DFT results

We ran r2SCAN with independent particles and G0W0's gap, at long wavelengths on hexagonal Ra2TiSnO6 (#186) and found that its static birefringence Δn (IPA) is 0.050 and its static refractive index in the independent-particle approximation is 2.01.